crystal; symmetry; case; functional; remark; result
Ba3SrMg8; No. 156; -; vdW-DF; -; electronic DOS in a window of about ±0.4 eV centered on the Fermi energy 0.805 states/eV per atom
rock-salt CdS; Fm-3m; Gd substituting for Cd, 1 in 16; PET-OMat-S+D3(BJ) (machine-learned potential); -; ΔE_sub -3.80 eV
ScSbTe3; No. 62; -; r2SCAN; -; formation enthalpy -0.78 eV/atom
RbCaCl3; No. 127; (100) slab, film 3.7 angstroms in thickness; HSE06; -; "mean nearest-neighbour (NN) spacing 2.761 Å; separation of the film's two opposite outermost atomic planes 2.351 Å; shortest nearest-neighbor distance 2.586 Å"
PaCl4; -; (001) film, about 8 Å thick, with Br for the outermost Cl; PBEsol; doubtful; "electronic DOS in a window of about ±0.2 eV centered on the Fermi energy 1.252 states/eV per atom; spin polarization around the Fermi energy 99.76 %"
rock-salt TaC; Fm-3m; In substituting for Ta, 1 in 27; r2SCAN; -; ΔE_sub 4.77 eV
Na2MnSiO4; No. 7; -; r2SCAN; -; "a 5.319 Å; b-axis length 5.624 Å; unit cell dimension c 8.742 Å"
Ti3Fe8Al; P3m1; Mg substituting for Ti (next to 1 Al, 12 Fe and 3 Ti), 1 in 9; r2SCAN; doubtful; "a 4.816 Å; unit cell dimension c 7.839 Å; mean distance between the dopant and its 16 nearest neighbours 2.855 Å; relative variation of the volume per atom 0.284 %"
Ba2Ir3O9; No. 197; -; r2SCAN; -; electronic DOS in a window of about ±0.4 eV centered on the Fermi energy 0.516 states/eV per atom
K2MnCl6; Fm-3m; -; r²SCAN+rVV10; -; net spin moment 0.33 μ_B/atom
YPdSn; No. 157; Pd-site Ni (next to 6 Sn and 3 Y), 1/9 substitution; HSE06; -; electronic DOS in a window of about ±0.4 eV centered on the Fermi energy 0.308 states/eV per atom
Zr5P2S4; No. 166; neutral S vacancy (6-fold site), 33-atom cell, μ_i = μ_i(pure element); MACE-MPA-0 (machine-learned potential); doubtful: it includes the strain energy of another functional's geometry; defect formation energy 3.89 eV
Rh6B2Sn3Bi2; No. 189; Rh-site Ag, 1/12 substitution; LDA; doubtful: it includes the strain energy of another functional's geometry; ΔE_sub 1.62 eV
Ti3Ga5; Pmmm; W substituting for Ti (next to 8 Ga and 4 Ti), 1 in 12; r2SCAN; -; ΔE_sub 1.32 eV
ZrTi2Ni9; No. 166; (0001) slab, film 6.2 angstroms in thickness; r2SCAN; -; electronic DOS in a window of about ±0.2 eV centered on the Fermi energy 0.916 states/eV per atom
TaNi5; No. 216; -; vdW-DF-cx; -; electronic DOS in a window of about ±0.4 eV centered on the Fermi energy 0.930 states/eV per atom